First-principles data

ordered YGa0.5Sc4.5N6 [C2/m] by DFT-PBEsol (remark: doubtful: it includes the strain energy of another functional's geometry) → energy of mixing from YSc3N4 and GaSc3N4 in the Cmmm structure 13.06 meV/atom